When barium yttrium sulfide (Ba₂Y₃S₆) in C2/m, no. 12 is calculated with r2SCAN+rVV10, the volumetric mass density is 4.04 g/cm3, the energy relative to competing phases is 39 meV/atom, the cohesive energy per atom is 5.68 eV atom⁻¹ and the electronic density of states at the Fermi level N(EF) is 0.25 per eV per atom.
When Ca₁₁(CN₂)₂N₆ in P4₂/mnm, no. 136 is calculated with r²SCAN, the volumetric mass density is 2.68 g/cm3, the energy relative to competing phases is 3 meV/atom and the cohesive energy per atom is 4.74 eV atom⁻¹.
We ran r²SCAN on praseodymium nickel silicide (PrNi₂Si₂) in I4/mmm, no. 139 and found that its volumetric mass density is 6.60 g/cm3, its energy relative to competing phases is -40 meV/atom and its electronic density of states at the Fermi level N(EF) is 0.63 per eV per atom.
When NbZnGa₂ intermetallic in P4/mmm, no. 123 is calculated with r2SCAN+rVV10, the volumetric mass density is 8.15 g/cm3, the cohesive energy per atom is 3.88 eV atom⁻¹ and the electronic density of states at the Fermi level N(EF) is 0.41 per eV per atom.